Calculated properties

## yttrium scandium indium nitride Y$_{2}$Sc$_{2}$InN$_{5}$ [C2/m]
SCAN+rVV10 results
remark: doubtful: it includes the strain energy of another functional's geometry
total energy with respect to the Imm2-ordered phase: -6.295 meV per atom

## Ca-Mg-Zn-Cu compound CaMg$_{5}$ZnCu [C2/m]
BEEF-vdW results
remark: doubtful: it includes the strain energy of another functional's geometry
total energy with respect to the Imm2-ordered phase: 1.182 meV per atom

## Mg-Zr-Ta compound Mg$_{5}$ZrTa$_{3}$ [C2/m], C2/m-ordered, unlike-pair fraction 43%
HSE06 results
remark: doubtful: it includes the strain energy of another functional's geometry
total energy with respect to the Imm2-ordered phase: -4.628 meV per atom

## strontium lead hafnium oxide SrPbHf$_{2}$O$_{6}$ [Pmma], Pmma-ordered, unlike-pair fraction 67%
LDA results
remark: doubtful: it includes the strain energy of another functional's geometry
total energy with respect to the Imm2-ordered phase: 0.070 meV per atom

## titanium platinum nickel silicide Ti$_{3}$Pt$_{2}$NiSi$_{3}$ [Cm]
HSE06 results
total energy with respect to the Imm2-ordered phase: 2.101 meV per atom

## SbAs [Pmma], Pmma-ordered, unlike-pair fraction 33%
LDA results
remark: doubtful: it includes the strain energy of another functional's geometry
total energy with respect to the Imm2-ordered phase: 81.51 meV per atom

## Na$_{3}$BrI$_{2}$ [P1], P1-ordered, unlike-pair fraction 50%
HSE06 results
remark: doubtful: it includes the strain energy of another functional's geometry
total energy with respect to the Imm2-ordered phase: 1.865 meV per atom

## Hg3S2Te [Cc], Cc order
mBEEF results
remark: doubtful: it includes the strain energy of another functional's geometry
total energy with respect to the Imm2-ordered phase: -1.755 meV per atom